When the reaction AlH2(N(CH3)3)* → AlH(N(CH3)3)* + H* on Al-terminated θ-CuAl2(001) is calculated with optB88-vdW//rev-vdW-DF2 (remark: this method puts whole depositions too far uphill), the ΔEr (each adsorbed species calculated separately) is 0.25 eV.
We ran rev-vdW-DF2 on the reaction HCOO* → HCO* + O* on Mo(111) (remark: not checked against measurements) and found that its ΔEr (each adsorbed species calculated separately) is -0.33 eV.
When the reaction Hacac → acac* + H* (by O-H scission; Hacac = acetylacetone (enol)) on hydroxylated monoclinic ZrO2(-111) facet bearing 4.5 bridging OH groups per square nanometer (1.33 nm² cell) is calculated with ωB97M-V//r²SCAN+rVV10 (remark: not checked against measurements), the energy change of reaction from isolated reactants to adsorbed products is -1.87 eV.
We ran r²SCAN+rVV10//rev-vdW-DF2 on the reaction CCHCC* → CHCC* + C* on Ru(0001) (remark: not checked against measurements) and found that its ΔEr (each adsorbed species calculated separately) is -0.23 eV.
We ran RPBE//rev-vdW-DF2 on the reaction Ir(cod)* → Ir(cyclo[CCH2CH2CHCHCH2CH2CH])* + H* on Si-terminated IrSi(011) (axes b < a < c) (cod: 1,5-cyclooctadiene) (remark: this method puts whole depositions too far uphill) and found that its ΔEr (each adsorbed species calculated separately) is 0.52 eV.
When the reaction Ti(CH3NCH2)(N(CH3)2)2(Cp)* → Ti(N(CH3)2)2(Cp)* + CH3NCH2* on N/Ti-terminated TiN(100) is calculated with RPBE//rev-vdW-DF2 (remark: this method puts whole depositions too far uphill), the ΔEr (each adsorbed species calculated separately) is -0.39 eV.
When the reaction HCHO* → CH2* + O* on Si-terminated C49-TiSi2(021) (axes a < c < b) is calculated with RPBE//rev-vdW-DF2 (remark: not checked against measurements; the surface itself rearranges), the ΔEr (each adsorbed species calculated separately) is -1.12 eV.
We ran rev-vdW-DF2//r²SCAN+rVV10 on the reaction Si-H* + Mo(MeCp)(CO)2(NO) → Si-Mo(CO)2(NO)* + MeCpH (Mo(MeCp)(CO)2(NO) = dicarbonyl(methylcyclopentadienyl)(nitrosyl)molybdenum) on Si(100)-(2×1) with H-Si-Si-H surface dimers (one H per dimer atom) (1.18 nm² cell) (remark: not checked against measurements) and found that its energy change of reaction from isolated reactants to adsorbed products is 0.87 eV, its ΔE, separated reactants → separated products is 1.61 eV and its desorption energy E_des of the gas-phase product is 0.74 eV.
We ran r²SCAN+rVV10//rev-vdW-DF2 on CF3C(O)CC(O)CF(O)O(ads) → CF3C(O)CC(O)CFO(ads) + O(ads) on the Cu(111) surface (remark: not checked against measurements) and found that its ΔEr (each adsorbed species calculated separately) is -0.13 eV.
We ran rev-vdW-DF2 on r²SCAN+rVV10 geometries on the reaction Al-O + H2O → Al-OH + H-O of one molecule with one Al-O bond in amorphous Al3O3N (at one 1.72 Å bond picked as typical, with the attacked Al bonded to 3 O and 1 N, and the leaving O to 3 Al at angles of 109° and 144° to the bond) (remark: the same calculation in r2SCAN+rVV10 missed its lab check on reaction energies; a learned potential made the glass; other bonds change too; the search is unsure in glasses with a metal; the attacked bond doesn't fully break; includes a lasting rearrangement of the glass) and found that its energy change on reaction, starting from the free gas and the gas-free glass (negative when favoured) is 1.08 eV.
We ran RPBE//rev-vdW-DF2 on the reaction ScBr* → Sc* + Br* on Al/Sc-terminated Al3Sc(111) precovered with 13.8 Al per nm² (1.16 nm² cell) (remark: this method puts whole depositions too far uphill) and found that its ΔEr (each adsorbed species calculated separately) is 1.47 eV.
We ran ωB97M-V//r²SCAN+rVV10 with a CCSD(T) cluster correction on the reaction SiCl3* + H* → SiCl2* + HCl(g) (elimination from an adsorbed fragment; the group's Cl leaves with the other site's H, and its Si atom bonds to that site) at the two atoms of one dimer (Ge-SiCl3 and Ge-H) on hydrogen-passivated (2×1) reconstruction of the silicon (001) surface, outside the reaction site (2.36 nm² cell) (remark: not checked against measurements) and found that its ΔE_rxn (separated products) is 2.20 eV, its pre-desorption reaction energy (to adsorbed products) is 1.97 eV and its desorption energy E_des (gaseous product) is 0.23 eV.
We ran HSE06-D3(BJ)//r²SCAN+rVV10 on the reaction [I]* + Hf(NMe2)4 → NMe2* + [I]Hf(NMe2)3 (Hf(NMe2)4 = tetrakis(dimethylamido)hafnium) at a full inhibitor layer of iodoethane (bound by EtI → C2H5* + I*; 1.7 per nm²), less one molecule per cell, on amorphous HfO2 with 6.7 OH per 100 Å² of surface (1.19 nm² cell) (remark: not checked against measurements; one patch of a glass that a learned potential made; other bonds change too; the separated products may be too high) and found that its ΔE, separated reactants → separated products is -0.53 eV.
When the dissociation step *Al(CH2CHCH2)(C2H5)2 → *Al(CH2CHCH2)(C2H5) + *C2H5 on the (110) facet of CoAl terminated by both Al and Co is calculated with r²SCAN+rVV10//rev-vdW-DF2 (remark: this method puts whole depositions too far uphill; a bond is so stretched that an adsorbate may be little more than its pieces; the slab's lower magnetic state isn't used), the ΔEr (each adsorbed species calculated separately) is -0.61 eV.
When *C2H2 + *O → *CHC + *OH on Ir(211) is calculated with r²SCAN+rVV10//rev-vdW-DF2 (remark: not checked against measurements), the ΔEr (each adsorbed species calculated separately) is -0.11 eV.
When the dissociation step *CHCHCC → *C2H2 + *C2 on the (110) facet of IrAl terminated by both Al and Ir is calculated with r²SCAN+rVV10//rev-vdW-DF2 (remark: not checked against measurements), the ΔEr (each adsorbed species calculated separately) is -0.38 eV.
We ran r²SCAN+rVV10 on the reaction O-H* + MoO2Cl2 → O-MoO2Cl* + HCl at a full inhibitor layer of (dimethylamino)trimethylsilane (bound by SiMe3(NMe2) + H* → SiC3H9* + C2H7N; 3.9 per nm²) on amorphous Ta2O5 with 4.7 OH per 100 Å² of surface (1.27 nm² cell) (remark: not checked against measurements; one patch of a glass that a learned potential made; the slab has a lower form) and found that its ΔE, separated reactants → separated products is 1.13 eV.
We ran rev-vdW-DF2//r²SCAN+rVV10 on the reaction aniline → NHPh* + H* (by N-H scission) on bare W(110) surface (1.13 nm² cell) (remark: not checked against measurements) and found that its reaction energy from the separated reactants to the adsorbed products, with the surface annealed is -3.40 eV.
We ran r²SCAN+rVV10 on the reaction N-H* + Ru(EtCp)(dmpd) → N-Ru(EtCp)* + Hdmpd (Ru(EtCp)(dmpd) = (2,4-dimethylpentadienyl)(ethylcyclopentadienyl)ruthenium) on AlN(0001), with NH2 on three in four of the top Al atoms and NH3 on the rest (1.00 nm² cell) (remark: not checked against measurements; the gaseous product is hardly bound there; the polar slab has an unscreened field) and found that its energy change of reaction from isolated reactants to adsorbed products is 1.56 eV.
We ran HSE06-D3(BJ)//r²SCAN+rVV10 on the reaction N-[C4H8O]* + Hf(OtBu)4 → N-Hf(OtBu)3* + [C4H8O]OtBu* (Hf(OtBu)4 = tetrakis(tert-butoxo)hafnium) at a full inhibitor layer of butanal (bound by butanal → C4H8O*; 0.9 per nm²) on NH2/NH-terminated amorphous Si3N4 (4.3 NH2/nm², 4.3 NH/nm²) (1.16 nm² cell) (remark: not checked against measurements; its edge-sharing tetrahedra may be unusually reactive; one patch of a glass that a learned potential made; the slab has a lower form) and found that its energy change of reaction from isolated reactants to adsorbed products is 0.19 eV.
We ran optB88-vdW//rev-vdW-DF2 on the reaction Mo((CH3)3CN)(N(CH3)2)2* → Mo(N(CH3)2)2* + (CH3)3CN* on Si-terminated tetragonal MoSi2(112) (remark: this method puts whole depositions too far uphill) and found that its ΔEr (each adsorbed species calculated separately) is -0.78 eV.
We ran rev-vdW-DF2 on the decomposition RhCl(PF3)2* → Rh(PF3)2* + Cl* over MnP-structured RhSi (011), Si termination, axes b < a < c (remark: this method puts whole depositions too far uphill) and found that its ΔEr (each adsorbed species calculated separately) is -0.58 eV.
When COOH(ads) → CO2(ads) + H(ads) on the Rh(211) surface is calculated with rev-vdW-DF2 (remark: not checked against measurements), the ΔEr (each adsorbed species calculated separately) is -0.23 eV.
We ran HSE06-D3(BJ)//r²SCAN+rVV10 on the reaction [C7H17NO2Si]H* + MoCl5 → [C7H17NO2Si]MoCl4* + HCl at a full inhibitor layer of (3-aminopropyl)triethoxysilane (bound by APTES + H* → SiC7H18NO2* + C2H6O; 1.4 per nm²), less one molecule per cell, on amorphous SiO2 with 4.1 OH per 100 Å² of surface (1.45 nm² cell) (remark: not checked against measurements; one patch of a glass that a learned potential made; the separated products may be too high; the slab has a lower form) and found that its ΔE, separated reactants → separated products is -0.24 eV.